Computed values

compound	system	functional	remark	result
reaction Mo((CH3)3CN)2(N(CH3)2)2* → Mo(CH3C(CH2)(CH3)N)((CH3)3CN)(N(CH3)2)2* + H* on Mo(110) precovered with 4.6 NH per nm²	periodic surface cell of 1.75 square nanometres	harmonic transition-state theory on RPBE//rev-vdW-DF2	may be too fast, as any rise to the separated fragments isn't counted; the reactant is unbound in this method, so this means little	log10 of the forward rate constant in s⁻¹ (200 °C) 4.9; log10 of the forward rate constant in s⁻¹ (300 °C) 6.3; log10 of the forward rate constant in s⁻¹ (400 °C) 7.3
dissociation of adsorbed C2H6 into 2 adsorbed CH3 on Ir(211)	-	harmonic transition-state theory on optB88-vdW//rev-vdW-DF2	the same calculation in rev-vdW-DF2 missed its lab check on barriers	log10 of the forward rate constant in s⁻¹ (200 °C) -2.6; log10 of the forward rate constant in s⁻¹ (300 °C) 0.0; log10 of the forward rate constant in s⁻¹ (400 °C) 1.8; log10 of the backward rate constant in s⁻¹ (300 °C, per site at unit coverages) -6.2; log10 of the reaction probability per collision from the gas (300 °C) -11.2